DFT results

When the aqueous equilibrium [Ni(H2O)6]²⁺ + C7H3NO4²⁻ ⇌ [Ni(C7H3NO4)(H2O)3] + 3 H2O (ligand, in any protonation state: dipicolinate) is calculated with ωB97M-V/SMD//B3LYP-D4 with no outer waters (remark: this method missed its lab check; the method's mean absolute error on like measurements is 8.1 log units), the log K for binding at 25 °C is 19.7 and the standard Gibbs energy of reaction (Δ$_{r}$G°) at 25 °C is -112.5 kJ mol⁻¹.

We ran LC-ωPBE-D3(BJ)/SMD//B3LYP-D4 with no outer waters on aqueous complex formation ([Cu(H$_{2}$O)$_{6}$]^2+ + CH$_{3}$S^- = [Cu(CH$_{3}$S)(H$_{2}$O)$_{4}$]^+ + 2 H$_{2}$O) (ligand, in any protonation state: methanethiolate) (remark: the same calculation in ωB97M-V/SMD missed its lab check; the method's mean absolute error on like measurements is 8.8 log units) and found that its log K for binding at 25 °C is 24.9.

We ran r²SCAN-D4/SMD//B3LYP-D4 with no outer waters on the aqueous-phase ligand substitution [Ru(H$_{2}$O)$_{6}$]²⁺ + C$_{2}$O$_{4}$²⁻ → [Ru(C$_{2}$O$_{4}$)(H$_{2}$O)$_{4}$] + 2 H$_{2}$O (ligand, in any protonation state: oxalate) (remark: the same calculation in ωB97M-V/SMD missed its lab check; the method's mean absolute error on like measurements is 8.8 log units) and found that its log K for binding at 25 °C is 17.7.

We ran ωB97M-V/SMD//B3LYP-D4 with no outer waters on PbCl(H$_{2}$O)$_{3}$+ + Cl- = PbCl$_{2}$(H$_{2}$O) + 2 H$_{2}$O (aqueous) (remark: this method missed its lab check; the method's mean absolute error on like measurements is 8.1 log units) and found that its log K for binding at 25 °C is 8.6 and its standard Gibbs energy of reaction (Δ$_{r}$G°) at 25 °C is -49.0 kJ mol⁻¹.

We ran PBE0-D3(BJ)/SMD//B3LYP-D4 with no outer waters on the aqueous-phase ligand substitution [Ni(H$_{2}$O)$_{6}$]²⁺ + C$_{7}$H$_{4}$O$_{3}$²⁻ → [Ni(C$_{7}$H$_{4}$O$_{3}$)(H$_{2}$O)$_{4}$] + 2 H$_{2}$O (ligand, in any protonation state: salicylate) (remark: the same calculation in ωB97M-V/SMD missed its lab check; the method's mean absolute error on like measurements is 8.8 log units) and found that its log K for binding at 25 °C is 20.8.

We ran ωB97M-V/SMD//B3LYP-D4 with no outer waters on the substitution of C$_{2}$H$_{3}$N$_{3}$ for H$_{2}$O in aqueous [Zn(H$_{2}$O)$_{6}$]²⁺ to form [Zn(C$_{2}$H$_{3}$N$_{3}$)(H$_{2}$O)$_{5}$]²⁺ (ligand, in any protonation state: 1,2,3-triazole) (remark: this method missed its lab check; the method's mean absolute error on like measurements is 8.1 log units) and found that its log K for binding at 25 °C is 0.1 and its standard Gibbs energy of reaction (Δ$_{r}$G°) at 25 °C is -0.6 kJ mol⁻¹.

We ran ωB97M-V/SMD//B3LYP-D4 with no outer waters on the displacement of 2 H$_{2}$O from aqueous [Fe(H$_{2}$O)$_{6}$]³⁺ by one C$_{2}$H$_{4}$NO$_{2}$⁻ anion to form [Fe(C$_{2}$H$_{4}$NO$_{2}$)(H$_{2}$O)$_{4}$]²⁺ (ligand, in any protonation state: acetohydroxamate) (remark: this method missed its lab check; the method's mean absolute error on like measurements is 8.1 log units) and found that its log K for binding at 25 °C is 30.1 and its standard Gibbs energy of reaction (Δ$_{r}$G°) at 25 °C is -171.9 kJ mol⁻¹.

When the displacement of 2 H$_{2}$O from aqueous [Sc(H$_{2}$O)$_{7}$]³⁺ by one C$_{2}$H$_{4}$NO$_{2}$⁻ anion to form [Sc(C$_{2}$H$_{5}$NO$_{2}$)(OH)(H$_{2}$O)$_{4}$]²⁺ (ligand, in any protonation state: glycinate) is calculated with r²SCAN-D4/SMD//B3LYP-D4 with 12 explicit outer waters (remark: the same calculation in ωB97M-V/SMD missed its lab check; the method's mean absolute error on like measurements is 1.9 log units), the log K for binding at 25 °C is 8.5.

When the aqueous equilibrium [YF4(H2O)3]⁻ + F⁻ ⇌ [YF5(H2O)]²⁻ + 2 H2O is calculated with ωB97M-V/SMD//B3LYP-D4 with no outer waters (remark: this method missed its lab check; the method's mean absolute error on like measurements is 8.1 log units), the log K for binding at 25 °C is 12.8 and the standard Gibbs energy of reaction (Δ$_{r}$G°) at 25 °C is -73.1 kJ mol⁻¹.

When the formation of [Fe(SO$_{3}$)(H$_{2}$O)$_{5}$]⁺ and H$_{2}$O from [Fe(H$_{2}$O)$_{6}$]³⁺ and SO$_{3}$²⁻ in aqueous solution (ligand, in any protonation state: sulfite) is calculated with LC-ωPBE-D3(BJ)/SMD//B3LYP-D4 with no outer waters (remark: the same calculation in ωB97M-V/SMD missed its lab check; the method's mean absolute error on like measurements is 8.8 log units), the log K for binding at 25 °C is 29.5.

We ran ωB97M-V/SMD//B3LYP-D4 with no outer waters on the aqueous equilibrium [Ir(H2O)6]³⁺ + Cl⁻ ⇌ [IrCl(H2O)5]²⁺ + H2O (remark: this method missed its lab check; the method's mean absolute error on like measurements is 8.1 log units; a structure keeps a stray imaginary mode) and found that its log K for binding at 25 °C is 16.1 and its standard Gibbs energy of reaction (Δ$_{r}$G°) at 25 °C is -92.1 kJ mol⁻¹.

When complex formation in aqueous solution according to [Cu(NH$_{3}$)(H$_{2}$O)$_{2}$]⁺ + NH$_{3}$ ⇄ [Cu(NH$_{3}$)$_{2}$]⁺ + 2 H$_{2}$O is calculated with ωB97M-V/C-PCM//B3LYP-D4 with no outer waters (remark: the same calculation in ωB97M-V/SMD missed its lab check), the log K for binding at 25 °C is 7.4.